DFT results

Within r2SCAN, Ca₃NbO₄ (P2/c) is found to have a mean distance between the niobium site and the 6 closest atoms of 2.302 Å.
TaNbMoP₃ (Cm) was studied in r2SCAN, where its mean distance between the niobium site and the 6 closest atoms equals 2.519 Å.
Within r2SCAN, InNbO4 (P2/c) is found to have a mean distance between the niobium site and the 6 closest atoms of 2.007 Å.